Computed values

According to r2SCAN, Cu2HgSnSe2S2 in C2 has a volume of 22.9 Å³ per atom.
According to HSE06, AlSiCN in Pmn21 has a volume of 10.3 Å³ per atom.